DFT results

r2SCAN+U predicts that KMnCl3·2H2O (P-1) has a mean net atomic charge of K from Bader analysis of 0.88 e, a mean net atomic charge of Mn from Bader analysis of 1.51 e, a mean net atomic charge of O from Bader analysis of -1.26 e, a mean net atomic charge of H from Bader analysis of 0.62 e and a mean net atomic charge of Cl from Bader analysis of -0.78 e.
r2SCAN+rVV10 gives Ag2SnSe2 (C2/c) a mean net atomic charge of Ag from Bader analysis of 0.22 e, a mean net atomic charge of Sn from Bader analysis of 0.90 e and a mean net atomic charge of Se from Bader analysis of -0.67 e.
DFT-r2SCAN gives BaMg4Ge2Si (P4/mmm) a mean net atomic charge of Ba from Bader analysis of 1.21 e, a mean net atomic charge of Mg from Bader analysis of 1.52 e, a mean net atomic charge of Ge from Bader analysis of -2.10 e and a mean net atomic charge of Si from Bader analysis of -3.08 e.
DFT-r2SCAN gives LaPdHg (P-62m) a mean net atomic charge of La from Bader analysis of 1.51 e, a mean net atomic charge of Pd from Bader analysis of -0.91 e and a mean net atomic charge of Hg from Bader analysis of -0.59 e.
r2SCAN+U gives NaPbVF6 (P-31c) a mean net atomic charge of Na from Bader analysis of 0.90 e, a mean net atomic charge of Pb from Bader analysis of 1.66 e, a mean net atomic charge of V from Bader analysis of 2.12 e and a mean net atomic charge of F from Bader analysis of -0.78 e.
DFT-r2SCAN gives LaAm5N6 (C2/m) a mean net atomic charge of La from Bader analysis of 1.73 e, a mean net atomic charge of Am from Bader analysis of 1.65 e and a mean net atomic charge of N from Bader analysis of -1.66 e.
r2SCAN+rVV10 predicts that Rb3SrCd2Br9 (P-3m1) has a mean net atomic charge of Rb from Bader analysis of 0.89 e, a mean net atomic charge of Sr from Bader analysis of 1.56 e, a mean net atomic charge of Cd from Bader analysis of 1.11 e and a mean net atomic charge of Br from Bader analysis of -0.72 e.
DFT-r2SCAN gives CoRuRh6 (P4/mmm) a mean net atomic charge of Co from Bader analysis of 0.48 e, a mean net atomic charge of Ru from Bader analysis of 0.24 e and a mean net atomic charge of Rh from Bader analysis of -0.12 e.
DFT-r2SCAN predicts that Ca4Au5In (P4/mmm) has a mean net atomic charge of Ca from Bader analysis of 1.40 e, a mean net atomic charge of Au from Bader analysis of -1.23 e and a mean net atomic charge of In from Bader analysis of 0.57 e.
DFT-r2SCAN predicts that YCoB4 (Pbam) has a mean net atomic charge of Y from Bader analysis of 1.79 e, a mean net atomic charge of Co from Bader analysis of 0.31 e and a mean net atomic charge of B from Bader analysis of -0.52 e.
DFT-r2SCAN predicts that YbNi5 (P6/mmm) has a mean net atomic charge of Yb from Bader analysis of 1.49 e and a mean net atomic charge of Ni from Bader analysis of -0.30 e.
DFT-r2SCAN gives La4NiRh2 (Fdd2) a mean net atomic charge of La from Bader analysis of 1.17 e, a mean net atomic charge of Ni from Bader analysis of -1.24 e and a mean net atomic charge of Rh from Bader analysis of -1.72 e.
r2SCAN+rVV10 gives Tl3NpSn2S6 (C2/m) a mean net atomic charge of Tl from Bader analysis of 0.59 e, a mean net atomic charge of Np from Bader analysis of 1.98 e, a mean net atomic charge of Sn from Bader analysis of 1.21 e and a mean net atomic charge of S from Bader analysis of -1.03 e.
r2SCAN+U predicts that Rb3CaCu2F9 (C2) has a mean net atomic charge of Rb from Bader analysis of 0.90 e, a mean net atomic charge of Ca from Bader analysis of 1.66 e, a mean net atomic charge of Cu from Bader analysis of 1.44 e and a mean net atomic charge of F from Bader analysis of -0.80 e.
r2SCAN+rVV10 predicts that La4YSb5 (I4/m) has a mean net atomic charge of La from Bader analysis of 1.59 e, a mean net atomic charge of Y from Bader analysis of 1.76 e and a mean net atomic charge of Sb from Bader analysis of -1.63 e.
r2SCAN+rVV10 predicts that Cs3NaPt2(CN)8·3H2O (C2/c) has a mean net atomic charge of Cs from Bader analysis of 0.90 e, a mean net atomic charge of Na from Bader analysis of 0.90 e, a mean net atomic charge of Pt from Bader analysis of 0.64 e, a mean net atomic charge of C from Bader analysis of 0.86 e, a mean net atomic charge of O from Bader analysis of -1.24 e and a mean net atomic charge of N from Bader analysis of -1.46 e.